Calculated properties

UWC2 (Pnma) | DFT-r2SCAN | largest atomic moment: 1.01 μB | magnetisation: 0.00 T | size of the spin polarisation at Fermi level: 0.00 % | lead of parallel spins over the best other order: -7 meV per magnetic atom
Sc5Te6 (C2/m) | r2SCAN+rVV10 | bulk modulus: 56 GPa
Li2Ni2Ga3 (R-3m) | DFT-r2SCAN | shear modulus: 57.7 GPa | Young's modulus: 143 GPa
CsCuZrSe<sub>2</sub>S (Cmcm, no. 63) | DFT-r2SCAN | density: 5.12 g/cm³ | cohesive energy: 4.44 eV/atom
Al2O3 (C2/c), (10-1) surface | DFT-PBEsol | surface energy: 1.50 J/m2; vs measured: Al2O3 (phase not stated): mean surface energy 0.905 J/m² (face)
CdAl<sub>2</sub>SiSb<sub>4</sub> (I-42m, no. 121) | r2SCAN+rVV10 | shear modulus: 29 GPa | Young's modulus: 75 GPa
BaSc4Os2Sn (Cmcm) | r2SCAN+rVV10 | surface energy of the lowest termination of the easiest face: 0.33 J/m² | work function of the lowest termination of the easiest face: 2.08 eV
Y2HfO5 (C2/c) | DFT-r2SCAN | density: 6.65 g/cm³ | energy above competing phases: 79 meV/atom | cohesive energy: 7.40 eV/atom